Crystal & Symmetry & Theory & ΔE_f [eV per atom] \\
\hline
Ba6MgZn5 & Cmmm & DFT (r2SCAN) & -0.13 \\
Ba2RhAs & P21/m & r²SCAN+rVV10 & -0.84 \\
Ba5PdAu2N & Cmc21 & DFT (r2SCAN) & -0.62 \\
K2NaIn3Cl6 & C2/m & r²SCAN+rVV10 & -1.57 \\
ordered Ba0.8Sr0.2 & I4/m & DFT (r2SCAN) & 0.00 \\
ordered Hf0.5Ti0.5Se2 & P2/m & r²SCAN+rVV10 & -1.41 \\
C12H32CuF2N4O4 & P-1 & r²SCAN+rVV10 & -0.46 \\
TaFePt2 & P4/mmm & DFT (r2SCAN) & -0.52 \\
MgHf2Sn & P4/mmm & DFT (r2SCAN) & -0.19 \\
BiMoO4Cl & C2/m & DFT (r2SCAN) & -1.78 \\
C4H20FO4P & I41/a & r²SCAN+rVV10 & -0.68 \\
Mn2CrAl & P4/mmm & DFT (r2SCAN) & -0.13 \\